Simulation summary

* SiH(CH₃)₃(ads) → Si(CH₃)₃(ads) + H(ads) on Mo(110) at a CH₃ precoverage of 7.1 nm⁻², A = 1.12 nm²: harmonic transition-state theory on RPBE//rev-vdW-DF2 (remark: any barrier to entering the layer is left out; may be too fast, as any rise to the separated fragments isn't counted) log10 of the reaction probability per collision from the gas (300 °C, if the layer doesn't block it) -20.0
* NH₃* → NH₂* + H* step on the (101̄5) facet of Ru precovered with 1.2 DMPD per nm², 1.69 nm² cell, dmpd: 2,4-dimethylpentadienyl: harmonic transition-state theory on optB88-vdW//rev-vdW-DF2 (remark: the same calculation in rev-vdW-DF2 missed its lab check on clean surfaces' barriers; any barrier to entering the layer is left out) log10 of the reaction probability per collision from the gas (300 °C, if the layer doesn't block it) -0.3
* reaction Si₂H₆* → SiH₃SiH₂* + H* on Ir(211) precovered with 1.6 hfac per nm², 1.82 nm² cell, hfac: hexafluoroacetylacetonate: harmonic transition-state theory on optB88-vdW//rev-vdW-DF2 (remark: the same calculation in rev-vdW-DF2 missed its lab check on clean surfaces' barriers; any barrier to entering the layer is left out) log10 of the reaction probability per collision from the gas (300 °C, if the layer doesn't block it) -1.8
* the reaction Rh(EtCp)(cod)* → Rh(cod)* + (EtCp)* on Rh(111) precovered with 1.3 (EtCp) per nm², 1.57 nm² cell, cod: 1,5-cyclooctadiene: harmonic transition-state theory on rev-vdW-DF2 (remark: this method missed its lab check on clean surfaces' barriers; the path may rise further; any barrier to entering the layer is left out; only an estimate, as no saddle converged; may be too fast, as any rise to the separated fragments isn't counted) log10 of the reaction probability per collision from the gas (300 °C, if the layer doesn't block it) -1.9